non-crystalline In-Ga oxide of metal composition In:Ga = 1:1, H atom (of a hydroxyl; nearest O at 1.019 and 1.59 Å; its O has In at 2.22 Å (which has 5 O), In at 2.23 Å (5 O), In at 2.23 Å (6 O)) at interstitial H (charge +1; as a hydroxyl; nearest metals Ga at 2.4 Å, In at 2.6 Å, In at 2.6 Å, In at 2.7 Å and In at 2.9 Å)
functional: LAK on r2SCAN geometries
remark: such values missed their lab check, which had only other elements; a learned potential made the glass
²H quadrupole coupling C_Q (eQV_zz/h): 0.145 MHz
ηQ: 0.02

TiAl3 [I4/mmm, tetragonal], osmium-on-aluminum substitution (Os_Al), the lowest of the inequivalent sites
functional: PBEsol on r2SCAN geometries
remark: not checked against measurements
Os impurity formation energy, referenced to bulk Os and bulk Al: 0.59 eV

monoclinic ZrO2 [P21/c], Si on Zr's site next to a vacancy of Zr, charge -4, C1 symmetry, local vibrational mode: the 3rd highest of 3, mainly a stretch of O-Si
functional: r²SCAN
remark: its lab check passed, but had no case like this
²⁸Si→³⁰Si isotope shift of the harmonic frequency for the defect's Si atom: -6.5 cm⁻¹
¹⁶O → ¹⁸O isotope shift of the harmonic frequency for an O atom 1.65 Å from the defect Si atom: -29.9 cm⁻¹

intact N2 molecule in the interstitial space of amorphous In–Ga–Zn oxide (In/Ga/Zn = 3/1/1), mean over sites beside voids
functional: r²SCAN
remark: a learned potential made the glass; not checked against measurements; a lower hop is often missed; one hop doesn't show how mobile it is
lowest single-hop diffusion barrier for N2 (q = 0): 2.26 eV

3C-SiC, complex of a nitrogen-on-carbon substitution and an interstitial hydrogen atom (N_C–H_i), 3C polytype, charge 0, C2v symmetry, atom: the defect's H, with 4 Si as neighbours
functional: r²SCAN
Einstein frequency along the stiffest axis (all other atoms fixed): 1623 cm⁻¹
single-atom vibrational frequency along the axis of intermediate stiffness with all other atoms frozen: 1420 cm⁻¹
ν̃_E (softest axis, all other atoms fixed): 1332 cm⁻¹

Al2Sc [Fd-3m], interstitial N next to a vacancy of Al
functional: r²SCAN
ΔV_rel, 192-site supercell: 3.1 Å^3
shortest defect–Al distance: 1.85 angstrom
d(N–vac): 2.88 angstrom

Si diffusion along the coincidence interface of Rh(111) with N-terminated WC-type TaN(0001), matched at 16:13 surface cells, rotated by 13.9°, TaN strained by 1.5% and 1.5%
functional: r²SCAN
remark: this method missed its lab check; an idealized interface
energy of substitutional Si relative to the lowest-energy Si configuration there: 0.00 eV
relative stability of the Si_Rh–V_Rh pair (energy above the most stable Si state there): 0.19 eV

aqueous Ge(SiH3)3-OH + F⁻ reaction (Ge–O cleavage, SiGe cluster model), 3 further explicit waters, etchant at 1 mol/L, an alternative to the lowest path found, associative path
functional: ωB97M-V/SMD//B3LYP-D4
remark: this method missed its lab check; rough, as a constrained structure stands in for a saddle
ΔG‡ at 25 °C (maximum rise in G from the reactants or any prior minimum): 81.8 kJ/mol

α-cristobalite SiO2(101) with a single-silanol density of 4.9 nm⁻², band of the Si-O stretch of OH bonded to Hf and Si (one mode per cell) at the reacting site after the step O-HfBr3* + NH3 → O-HfBr2(NH2)* + HBr (earlier: HfBr4 binds at O-H and loses Br as HBr), 1.6 nm² cell
functional: GGA-PBEsol
remark: not checked against measurements; another conformer than in r2SCAN+rVV10; the product may have lower forms; rough, from few k-points
per-cell infrared absorption intensity summed over x and y in the surface plane: 200 km/mol

a-InGaZnO4 terminated by OH at an areal density of 6.9 nm⁻², band of the O-H stretch of OH bonded to Ga and In (one mode per cell) at the reacting site before the step O-SiH2(NEt2)* + H2O → O-SiH2(OH)* + HNEt2 (earlier: SiH2(NEt2)2 binds at O-H and loses NEt2 as HNEt2), 1.2 nm² cell
functional: GGA-PBEsol
remark: one small patch, and a learned potential made the glass
mean bond length ⟨r⟩ of the stretching bonds: 0.973 angstrom

an extra Br atom in amorphous Ti37Al27C36, in one cell, at the highest saddle of the easiest endless path, with nearby atoms Al 2.35, Ti 2.44, Al 2.60, Ti 2.64, Al 2.69 Å away
functional: r²SCAN
remark: a learned potential made the glass
net Bader charge of the bromine atom: -1.09 e
approximate V̄_Br per atom: 28.8 Å^3
max. host atom displacement (Al moves most): 1.66 angstrom

pristine Ru(0001), band of the symmetric stretch of H bonded to Ru and Si (mixed with the antisymmetric stretch of H bonded to Ru and Si; 2 modes per cell) at the reacting site before the step SiH2Cl* → SiH2* + Cl* (earlier: SiH2Cl2 dissociates at its bond to Cl), 1.0 nm² cell
functional: r2SCAN+rVV10
remark: such values missed their lab check in r2SCAN+rVV10; two H had left the Si atom beforehand, which the equation doesn't show
lowest harmonic frequency in the band: 1838 cm⁻¹
harmonic vibrational frequency of the band's highest mode: 1843 cm⁻¹

Rh(CH3C(O)CHC(CH2)O)(C2H4)2 adsorbed on Rh(100)
functional: optB88-vdW//rev-vdW-DF2
remark: the same calculation in rev-vdW-DF2 missed its lab check; some starts fell apart, so it may be short-lived
formation energy (reference phases: Rh(s), CH4(g), H2O(g), H2(g)): 6.88 eV

Ge(001) 2×1 surface without co-adsorbates, reaction AsH* → As* + H* (decomposition of an adsorbed fragment; the group's H moves to a surface Ge atom that is two bonds from its site) bridging the two atoms of one dimer (Ge and Ge), 2.56 nm² cell
functional: RPBE//r2SCAN+rVV10
remark: r2SCAN+rVV10 missed its lab check on barriers
energy barrier: 1.07 eV
activation energy for the back reaction: 0.59 eV

non-crystalline In-Ga oxide of metal composition In:Ga = 3:1, O atom (bonded to 2 In and 1 Ga at 1.81 to 2.16 Å), defect-free, quenched sample 7
functional: r2SCAN with semicore states
remark: such values missed their lab check; a learned potential made the glass
¹⁷O quadrupolar coupling constant C_Q: 5.56 MHz

amorphous multicomponent oxide with In, Ga and Zn cations in a mole ratio of 1:1:2, H atom (neighbours Ga at 1.51 Å (which has 3 O), Zn at 2.15 Å (4 O); nearest O at 2.14 and 2.47 Å) at an O vacancy with one H 3.4 Å away (charge 0; as H on metal; the missing O was bonded to 2 Ga and 1 Zn; the metals nearest to the vacant site are Ga at 1.3 Å, Ga at 2.0 Å, Zn at 2.6 Å, Zn at 3.1 Å and Zn at 3.4 Å)
functional: LAK on r2SCAN geometries
remark: a learned potential made the glass; this form is never the stable one in HSE06
s contribution to the local spin moment in the PAW sphere: 0.001 electrons

Ge substituting for Cu at the (211) twin boundary in θ-CuAl2, one solute atom per 0.74 nm²
functional: r²SCAN
remark: not checked against measurements
E_seg,min (from a substitutional site in bulk CuAl2, negative if bound): -0.19 eV

an O vacancy with 2 N in place of 2 O beside it near the interface of orthorhombic HfO2(100) on amorphous SiO2, 0.3 Å into the orthorhombic HfO2 from interface 1
functional: HSE
remark: one site in one model; the defect moves or rebonds away from this site; this method missed its lab check
one third of the trace of the 29Si hyperfine tensor A, atom with the most spin, charge state -1: -457.3 MHz

luzonite Ga0.75Al0.25As, copper-on-aluminum substitution (Cu_Al), an ordered alloy
functional: r²SCAN
remark: the spin is unsure
number of unpaired electrons per defect of charge -1: 1
number of unpaired electrons per defect of charge -2: 0.0

2×1-reconstructed Si0.5Ge0.5(100) surface, one F per dimer atom, etch step (*Ge)GeF3 + *Ge-F → *Ge + *Ge + GeF4(g) (GeF4 leaving, with a neighbour's F; once the site has reacted with 2 F2), 1.22 nm² cell
functional: r2SCAN+rVV10
remark: this method missed its lab check on barriers; a higher saddle may lie on the way; one random arrangement of the alloy; the saddle covers only a later part of the step; the saddle covers only part of the step
backward barrier from the adsorbed product state: 0.43 eV

zinc-blende GaP [F-43m], Si on Ga's site next to a vacancy of Ga, charge 0, spin 1, about Cs symmetry, nucleus: Si with 4 P at 2.23 to 2.30 Å, part of the defect, 4.55 Å from the atom with the most spin
functional: r2SCAN on HSE06 geometries
remark: the isotropic part lacks core polarization
Si-29 contact hyperfine constant: 3.78 MHz
anisotropic ²⁹Si hyperfine constant b (A∥ = a + 2b): 0.20 MHz

amorphous In-Ga-Zn oxide (In:Ga:Zn = 3:2:1), Ga atom (bonded to 4 O; 3.46 Å from the defect) at an O vacancy holding two H (charge 0; as two H on metals; the missing O was bonded to 3 In and 1 Ga; nearest metals In at 2.1 Å, Ga at 2.2 Å, In at 2.4 Å, In at 2.4 Å and Ga at 3.7 Å)
functional: r²SCAN
remark: such values missed their lab check; a learned potential made the glass
quadrupole interaction constant C_Q of the ⁷¹Ga nucleus: -11.4 MHz
ηQ: 0.58

Cl on O's site in amorphous In-Ga-Zn oxide (In:Ga:Zn = 1:3:2), at an O site originally bonded to Ga at 1.85 Å, In at 2.09 Å, In at 2.09 Å
functional: HSE
remark: a learned potential made the glass; not checked against measurements; one site in one model
Fermi level, counted upwards from the conduction band minimum, at which the ion takes two electrons and parts into a neutral O vacancy and a distant ion (charge +1): 0.28 eV

hydroxylated monoclinic HfO2(-111), with 2.3 terminal OH and 2.3 bridging OH per nm², reaction O-H* + InCl3 → O-InCl2* + HCl (first ligand exchange), 1.31 nm² cell
functional: HSE06-D3(BJ)//r2SCAN+rVV10
calculated thin-slab band gap including surface states before the reaction: 5.93 eV
highest occupied orbital energy E_HOMO of the unreacted slab (vacuum level at zero): -7.75 eV
vacuum-referenced LUMO level of the slab prior to the reaction: -1.82 eV
calculated E_LUMO − E_HOMO of the thin slab after the step (surface states counted, any volatile product removed): 4.91 eV
vacuum-referenced highest occupied level of the reacted slab once any volatile product has desorbed: -7.73 eV
vacuum-aligned lowest empty level of the slab after reaction and purge of any gaseous product: -2.82 eV